{"compound": "monoclinic indium niobate", "system": "platinum dopant on an indium site, 1/8 substitution", "method": "LDA", "remark": "doubtful: it includes the strain energy of another functional's geometry", "substitutional energy [eV]": 4.39}
{"compound": "URhGa", "space_group": "P-62m", "system": "lead dopant on a gallium site, with 16.7% lead", "method": "HSEsol", "density of states within about 0.4 eV of the Fermi energy [states/eV per atom]": 0.480, "spin polarization around the Fermi energy [%]": -1.89, "total magnetic moment per cell [μB]": 13.81, "largest single-site spin moment (m_max) [μB]": 1.967}